Computed values

hexagonal ZnS(0001)A [4H polytype]/tetragonal TeO2(110) stack | r2SCAN+rVV10 | W_sep 0.953 J/m² | shortest interatomic distance across the interface 1.89 Å | dipole potential step across the interface -0.0346 eV
tetragonal Cu2S(102)/cubic Ge(111) heterojunction, lattice match 2 | r2SCAN+rVV10 with HSE06 band edges | barrier height for holes going from Cu2S to Ge -0.805 eV | barrier height for electrons going from Ge to Cu2S -0.159 eV
rhombohedral Ga3PO7(11-20)/cubic ScN(100) stack | r2SCAN+rVV10 | W_sep 1.90 J/m² | shortest interatomic distance across the interface 1.90 Å | dipole potential step across the interface 1.90 eV
SnS2 on GeH | HSE06 with r2SCAN's spin-orbit shift (remark: unreliable, as it has next to no gap) | calculated band gap Eg of GeH 1.95 eV | calculated band gap Eg of SnS2 2.46 eV
InOBr/GaSe vdW heterojunction | r2SCAN+rVV10 with HSE06 band edges | barrier height for electrons going from GaSe to InOBr -0.946 eV
cubic Na2Se(110)/monoclinic BiVO4(11-1) heterojunction | r2SCAN+rVV10 with HSE06 band edges | barrier height for holes going from Na2Se to BiVO4 1.32 eV | barrier height for electrons going from BiVO4 to Na2Se 1.13 eV
a-SiO2/a-HfO2 heterostructure with a ternary oxide interlayer of 50 cation% Li and 50 cation% Lu | r²SCAN (remark: a learned potential made the glass) | ΔVth -0.632 V | additional thickness 1.68 Å | energy per cation relative to the crystalline oxide -0.255 eV
F-43m ZnTe(100) on P4/nmm AcOCl(001) | r2SCAN+rVV10 with HSE06 band edges | barrier height for holes going from ZnTe to AcOCl 2.94 eV | barrier height for electrons going from AcOCl to ZnTe -0.719 eV
scheelite ZrGeO4(001)/cubic Ge(111) stack | r2SCAN+rVV10 | W_sep 0.565 J/m² | shortest interatomic distance across the interface 2.02 Å | dipole potential step across the interface 0.145 eV
CaZn2Al4 (Cmmm) | r²SCAN | shear modulus G 30 GPa | Young's modulus of elasticity 80 GPa
cubic HfN(100)/cubic TiC(100) stack, lattice match 2 | r2SCAN+rVV10 | W_sep 2.46 J/m² | shortest interatomic distance across the interface 2.40 Å | work function difference (HfN minus TiC) -2.09 eV
Ru(0001)/MgTiO3(0001) interface | r2SCAN+rVV10 with HSE06 band edges | ΦBn 1.18 eV